4H-SiC in P63mc, interstitial B, 4H polytype, charge +2, spin 1/2, about C3v symmetry, nucleus: C with 4 Si at 1.87 to 1.89 Å, 2.92 Å from the atom with the most spin, mean of 3 alike by HSE06 -> ¹³C hyperfine A-tensor eigenvalue closest to zero 3.74 MHz, intermediate-magnitude principal value of the ¹³C hyperfine tensor 3.78 MHz, principal ¹³C hyperfine coupling constant of largest magnitude 8.06 MHz, core spin-polarisation contribution to the ¹³C Fermi contact term -0.71 MHz